First-principles data

When a F substitutional on O paired with a Mg substitutional on Si in quartz (SiO2) (P3_221, #154) (total magnetic moment 1 μB for q = 0 and 0 μB for q = -1) is calculated with DD-r2SCAN, the transition level above valence band (0/-1) is 3.72 eV and the transition level below conduction band (0/-1) is 6.86 eV.

When the aqueous-phase conversion of [Ge(C6H4O2)(OH)3]⁻ to [Ge(C6H4O2)2(OH)(H2O)]⁻ by C6H6O2 with release of H2O (ligand, in any protonation state: catecholate) is calculated with ωB97M-V/SMD//B3LYP-D4 with 12 explicit outer waters (remark: not checked against measurements, and ωB97M-V/SMD's mean absolute error on binding constants is 2.5 log units), the log10 of the equilibrium constant at 25 °C is 7.1 and the standard Gibbs energy of reaction at 25 °C is -40.3 kJ/mol.

We ran DD-PBE0 on HSE06 geometries on a Li substitutional on Ga paired with a Si substitutional on Ga in β-Ga2O3 (charge +1, spin 1, on the Ga site with 4 O at a mean 1.84 Å and the Ga site with 4 O at a mean 1.84 Å, about C1 symmetry, nucleus: Ga with 6 O at 1.91 to 2.09 Å, 2.0 Å from the atom with the most spin) and found that its net spin on the atom (in its Voronoi cell) is -0.007 electrons.

When the reaction SiCl3* + H* → SiCl2* + HCl(g) (elimination from an adsorbed fragment; the group's Cl leaves with the other site's H, and its Si atom bonds to that site) at the two atoms of one dimer (Ge-SiCl3 and Ge-H) on otherwise H-passivated Ge(001)-2×1 surface (cell cross-section 2.56 nm² parallel to the surface) is calculated with rev-vdW-DF2//r2SCAN+rVV10 (remark: not checked against measurements), the activation barrier is 2.40 eV and the reverse barrier (from the adsorbed products) is 0.70 eV.